Calculated properties

crystal & space group & system & functional & remark & result \\
\hline
reaction C2H2* → 2 CH* on Si-terminated MnP-type RhSi(011) (axes b < a < c) & - & - & optB88-vdW//rev-vdW-DF2 & the same calculation in rev-vdW-DF2 missed its lab check & activation energy (E$_a$) relative to the adsorbed reactant state 2.51 eV; apparent activation barrier, referenced to the gas-phase reactant 0.37 eV \\
β-Ga$_2$O$_3$ & - & Na replacing Ga, octahedral Ga site, charge -2, no free-carrier scattering, 1e20 defects/cm³, averaged over directions & r2SCAN + T-matrix and Boltzmann transport & this method missed its lab check on dopants that give free carriers; the defect's scattering is probably a little low & phonon thermal conductivity at 300 K with defect-induced force-constant changes but no mass difference 16.0 W/(m·K) \\
amorphous In-Ga-Zn oxide (In:Ga:Zn = 2:2:1) & - & In atom (bonded to 6 O at 2.05 to 2.55 Å), defect-free, quenched sample 3 & r2SCAN & such values missed their lab check, which had only other elements; a learned potential made the glass & quadrupole coupling constant C_Q of ¹¹⁵In -251 MHz; asymmetry parameter of the nuclear quadrupole interaction 0.81 \\
amorphous HfO2 with 6.7 OH per nm² & - & P atom (bonded to 3 H, and to Hf of the surface) of intact adsorbed PH3, coverage 0.84 per nm² & r2SCAN on r2SCAN+rVV10 geometries & one small patch, and a learned potential made the glass & ground-state Bader charge of P 1.44 e; Bader atomic charge q(P) in the core-hole final state, hole charge counted 0.31 e; Bader electrons gained by the adsorbate upon core-hole creation (overestimates the charge transfer) 0.19 \\
amorphous In-Ga-Zn oxide (In:Ga:Zn = 4:1:1) & - & defect-free & r2SCAN & such values missed their lab check; a learned potential made the glass & mean absolute ¹⁷O quadrupolar coupling constant C_Q averaged over 4 quenched samples 3.22 MHz; smallest site-averaged ¹⁷O C_Q magnitude among 4 quenched models 2.98 MHz; mean absolute ¹⁷O quadrupolar coupling constant C_Q (maximum of 4 quenched samples) 3.38 MHz; scatter (1σ) of the mean size of the quadrupole coupling C_Q of ¹⁷O (over 4 quenched samples) 0.17 MHz; mean size of the quadrupole coupling C_Q of ⁶⁷Zn (mean over 4 quenched samples) 24.1 MHz; mean size of the quadrupole coupling C_Q of ⁶⁷Zn (lowest of 4 quenched samples) 21.7 MHz \\
alpha-quartz SiO$_2$ & - & Al–Cu complex (Al$_{\mathrm{Si}}$–Cu$_{\mathrm{i}}$), charge -1, spin 1/2, about C2 symmetry, nucleus: O with 2 Si at 1.59 to 1.65 Å, 3.54 Å from the atom with the most spin, mean of 2 alike & r2SCAN on HSE06 geometries & this charge is never the stable one & ¹⁷O C$_Q$ -5.24 MHz; Voronoi spin population of the atom 0.013 electrons \\
BF$_2$Cl → BFCl + F (gas phase) & - & - & ωB97M-V//ωB97X-D3(BJ) & not checked against measurements & bond dissociation energy at 0 K 7.28 eV \\
Ru(CH3NC(CH3)NCH2)(Me-amd)(CO)2 adsorbed on Ru(10-15) & - & Me-amd: N,N'-dimethylacetamidinate & RPBE//rev-vdW-DF2 & the same calculation in rev-vdW-DF2 missed its lab check; some starts fell apart, so it may be short-lived & formation energy referenced to solid Ru and gas-phase CH$_4$, NH$_3$, H$_2$O and H$_2$ 13.74 eV \\
RuCp2 adsorbed on bare Rh(111) & - & coverage 1.01 per nm², intact & rev-vdW-DF2 & the same calculation in r2SCAN+rVV10 missed its lab check; partly dissociated, with a bond stretched by over 18%; at best metastable, as a reacted form is lower in r2SCAN+rVV10 & E$_{ads}$ (negative for stable adsorption) -1.72 eV \\
6-atom Pt cluster on bare β-Si$_3$N$_4$(0001) & - & lowest form found, unreacted with the surface & r2SCAN+rVV10 & this method missed its lab check; the surface is metastable, as it has a lower form; the flat form isn't level & energy released per atom when isolated adatoms aggregate into the cluster (positive if exothermic) 0.05 eV; detachment energy of one atom to an isolated adatom 0.17 eV; E/atom above the bulk metal 0.47 eV; binding energy per atom relative to free atoms (positive = bound) 5.64 eV; energy to split into supported clusters of 4 and 2 atoms -0.55 eV; energy to split into supported clusters of 3 and 3 atoms -1.41 eV \\
wurtzite AlN alloyed with Mg and Si at 16.7% and 16.7% of the cation sites, respectively & - & stress-free, one quasi-random Al32Mg8Si8N48 cell, single domain & HSE06 & not checked against measurements & elastic constant C$_{11}$ 374 GPa; elastic constant C$_{12}$ 133 GPa; elastic constant C$_{13}$ 106 GPa; elastic constant C$_{33}$ 345 GPa; elastic constant C$_{44}$ 114 GPa \\
an N vacancy near the interface of Si3N4 on the polar faces of Al0.25Ga0.75N & - & 3.4 Å into the amorphous Si3N4 from interface 1, the metal face, (0001), of Al0.25Ga0.75N against Si3N4, total charge +2, reaction: H in the N vacancy → the vacancy + H on a nearby anion & r2SCAN + harmonic transition-state theory & one path at one site in one model; only H's modes are counted; no tunnelling; not checked against measurements & hydrogen/deuterium rate ratio of the forward reaction at 125 °C 1.9; hydrogen/deuterium rate ratio of the forward reaction at 400 °C 1.6; deuterium kinetic isotope effect (k$_H$/k$_D$) for the backward reaction at 125 °C 5.3; deuterium kinetic isotope effect (k$_H$/k$_D$) for the backward reaction at 400 °C 2.7 \\
hexagonal Ni$_3$N & - & r2SCAN structure & LAK + Boltzmann transport with a constant relaxation time & the same calculation in r2SCAN missed its lab check on Hall coefficients for a constant mean free path; so anisotropic that a polycrystal's value can lie far from the mean & ordinary Hall coefficient R$_0$ at 295 K in a weak field parallel to a (negative for electron-like carriers) 0.877 ×10⁻¹⁰ m³/C; low-field ordinary Hall coefficient R$_H$ at 295 K for B ∥ c 5.81 ×10⁻¹⁰ m³/C; directional mean of the ordinary Hall coefficient for ω$_{cτ}$ ≪ 1 at 295 K (R$_H$ < 0 for electrons) 2.52 ×10⁻¹⁰ m³/C \\
interstitial H near the interface of SiO2 on Si0.5Ge0.5(001) strained to Si & - & 2.1 Å into the Si0.5Ge0.5 from interface 1, bonded to 2 Si at charge +1, bonded to 1 Si at charge -1 & HSE06 & one site in one model; its depth differs with its charge; this method missed its lab check & E(+1/-1) − E$_V$, with E$_V$ of Si$_{0.5}$Ge$_{0.5}$ 0.28 eV; E$_C$ − E$_t$ (+1/-1, Si$_{0.5}$Ge$_{0.5}$) 0.46 eV; trap energy E$_T$ − E$_V$ for the +1/-1 transition, with respect to the a-SiO$_2$ valence band 4.26 eV; E$_c$ − E(+1/-1), amorphous SiO$_2$ 3.21 eV \\
amorphous multicomponent oxide with In, Ga and Zn cations in a mole ratio of 5:1:3 & - & Zn atom (neighbours O at 1.88, 1.97, 1.98 and 2.17 Å; nearest metal In at 2.90 Å; 3.97 Å from the defect) at interstitial H (charge +1; as a hydroxyl; nearest metals In at 2.5 Å, In at 2.5 Å, In at 3.0 Å, In at 3.0 Å and In at 3.0 Å) & r2SCAN ΔSCF & not checked against measurements; a learned potential made the glass; without the cell's charged background, about 0.2 eV higher per unit of positive charge & Zn 2p XPS binding energy shift vs. the mean over Zn atoms in the defect-free film 0.20 eV \\
Ta/1H-WSe$_2$ free-standing monolayer with a four-Se vacancy cluster made of two adjacent empty columns (one Ta atom) & - & - & RPBE on r2SCAN+rVV10 geometries & the same calculation in r2SCAN+rVV10 missed its lab check & E$_{bind}$ at the most favourable binding site, free-atom reference, positive when bound 6.04 eV; E$_{TS}$ − E$_{free}$ atom for penetration through the sheet -4.66 eV; ΔE$_{min}$ (ref. adatom on pristine sheet) -4.85 eV; energy at the through-sheet saddle point with respect to an adatom on the defect-free sheet -3.47 eV \\
reaction Mo(CO)6* + O* → Mo(CO)5* + CO2* on the Mo(321) surface & - & - & harmonic transition-state theory on rev-vdW-DF2 & this method missed its lab check on barriers; a lower path, on which other bonds change too, may exist & log10 of the forward rate constant in s⁻¹ at 200 °C, per site at unit coverages -11.7; log10 of the forward rate constant in s⁻¹ at 300 °C, per site at unit coverages -7.5; log10 of the forward rate constant in s⁻¹ at 400 °C, per site at unit coverages -4.5; log10 of the reverse rate constant in s⁻¹ at 300 °C, per site at unit coverages -5.9 \\
hcp Ru(11-20) under a thin melt-quenched SiO2 layer deposited with about 4 extra O atoms per nm² & - & layer of 41 atoms per nm², mean of 2 samples, 80 Å² surface cell & LAK + Boltzmann transport & the same calculation in r2SCAN missed its lab check; a learned potential made the layer & complement of the specularity parameter, 1 - p (0 for specular scattering) 0.832; resistivity size-effect coefficient per surface, Δρ × t, thick-film limit, average over current directions 6.38 μΩ cm nm; thickness-normalised excess resistivity Δρ·d for one surface of a thick film, current in the [0001] direction 3.27 μΩ cm nm; thickness-normalised excess resistivity Δρ·d for one surface of a thick film, current in the [1-100] direction 9.50 μΩ cm nm \\
a-InGaZnO$_4$ at a low density of 5.53 g/cm³ & - & O atom (bonded to 2 Ga and 1 Zn; 3.85 Å from the defect) at an O vacancy holding one H (charge +1; as H on metal; the missing O was bonded to 1 In, 1 Ga and 1 Zn; nearest metals Zn at 1.9 Å, In at 2.1 Å, Ga at 2.7 Å, Zn at 3.4 Å and Zn at 3.4 Å) & HSE06 on r2SCAN geometries & such values missed their lab check; a learned potential made the glass; includes a lasting rearrangement of the glass & C_Q(¹⁷O) 5.43 MHz \\
reaction IrHCl2* + H* → IrCl2* + H2* on the Ir(111) surface & - & - & harmonic transition-state theory on rev-vdW-DF2 & this method missed its lab check on barriers; a bond is so stretched that an adsorbate may be little more than its pieces; only an estimate, as no saddle converged & log10 of the reverse rate constant in s⁻¹ at 300 °C, per site at unit coverages 8.5 \\
gaseous SnCl2(OH)2 & - & name: dichlorodihydroxotin & binary-encounter-Bethe (BEB) theory on Hartree-Fock orbitals with an ωB97M-V threshold & not checked against measurements & total electron-impact ionization cross section Q$_{ion}$(15 eV) 0.785 Å²; total electron-impact ionization cross section Q$_{ion}$(20 eV) 3.44 Å²; total electron-impact ionization cross section Q$_{ion}$(30 eV) 7.43 Å²; total electron-impact ionization cross section Q$_{ion}$(50 eV) 11.0 Å²; total electron-impact ionization cross section Q$_{ion}$(70 eV) 11.9 Å²; total electron-impact ionization cross section Q$_{ion}$(100 eV) 11.8 Å² \\
the gas-phase dissociative electron attachment e⁻ + InMe(SiH3) → In(SiH3)⁻ + CH3 & - & - & ωB97M-V//ωB97X-D3(BJ) & not checked against measurements & thermochemical threshold at 0 K 0.57 eV \\
tetragonal LaAuSb$_2$ & P4/nmm & r2SCAN structure & PBEsol & without dispersion, so weakly bound layers or chains may lie too far apart & mean Fermi velocity v$_F$ 9.46 ×10⁵ m/s \\
gaseous TiCl(NH2)⁻ & - & doublet, anion of: amidochlorotitanium & PBE0-D3(BJ)//ωB97X-D3(BJ) & - & E$_{el}$(quartet) − E$_{el}$(doublet) 0.02 eV \\